[DFT-PBEsol] monoclinic AgAl6 (C2/m), substitutional Zn on the Ag site, 1/4 substitution: lattice parameter a = 9.042 Å, b lattice parameter = 4.028 Å, lattice parameter c = 6.327 Å, average of the 12 shortest interatomic distances from the doping site = 2.832 Å, per-atom volume change ΔV/V0 = -0.710 %
[DFT-r2SCAN] tetragonal Nb2VCN2 (I4/mmm), (110) face, film 6.5 angstroms in thickness: work function Φ = 3.16 eV
[DFT-PBE] hexagonal Zr4AlPb (P-6m2), substitutional Sc on the Zr site (next to 2 Al, 3 Pb and 6 Zr), 1/24 substitution: DOS near EF (about ±0.4 eV) = 0.781 states/eV per atom
[DFT-PBE] trigonal ordered Mg0.5Cd0.5S (P3m1), (11-20) face, film 8.2 angstroms in thickness: average nearest-neighbor distance = 2.438 Å, film thickness t from the outermost nuclear positions = 6.659 Å, minimum nearest-neighbour distance = 2.384 Å
[DFT-r2SCAN] tetragonal Sr2HfSnO6 (I4/m), (100) face, film 11.5 angstroms in thickness: surface formation energy = 1.38 J/m²
[rVV10] monoclinic Sn3S4Se2 (C2/m), sheet, 1 monolayer: valence band maximum below the vacuum level = 6.22 eV
[DFT-PBE] rhombohedral Lu2IrAgBi2 (R3m), neutral Bi monovacancy (4-fold site), supercell size: 24 atoms: mean radial displacement of the defect's first coordination shell (positive outward) = -0.030 Å, maximum change in position of a host atom = 0.168 Å
[DFT-PBE] Ga3Al2As5 (Imm2), (100) surface, 8.1 Å film: surface formation energy = 0.62 J/m²
[SevenNet-l3i5 (machine-learned potential)] tetragonal ordered Sr0.625Ca0.375 (I4/mmm): volume per atom = 49.8 Å^3/atom
[DFT-PBEsol] hexagonal Sc6CdIn (P-6m2), substitutional Hg on the In site, 1/6 substitution (remark: doubtful): DOS near EF (about ±0.4 eV) = 1.350 states/eV per atom
[DFT-PBE] hexagonal NiCu (P-6m2), substitutional Fe on the Ni site, 1/18 substitution: net spin magnetization integrated over the cell = 6.456 μ_B, maximum local spin moment = 2.856 μ_B
[DFT-PBEsol] pyrite-type PtP2 (Pa-3), (001) surface, 8.5 Å film: calculated band-gap energy = 0.00 eV
[DFT-PBE] Si3GeC2 (Cc), (010) surface, 10.1 Å film (remark: doubtful: it includes the strain energy of another functional's geometry): surface formation energy = 1.28 J/m²
[PET-OMAD-S (machine-learned potential)] orthorhombic WSiGe (Cmmm), (010) face, film 8.0 angstroms in thickness: surface formation energy = 1.94 J/m²
[DFT-PBEsol] hexagonal ordered Hg0.5Zn0.5S (P63mc), substitutional Se on the S site (next to 1 Hg and 3 Zn), 1/16 substitution: calculated widest DOS gap near the Fermi level EF = 0.370 eV, calculated highest occupied to lowest unoccupied eigenvalue gap = 0.370 eV
[DFT-PBE] L12 Ni3Fe (Pm-3m): magnetic moment per atom = 1.18 μB per atom; vs experiment: saturation moment per atom = 1.2 μB (Cu3Au type, ordered, approximate)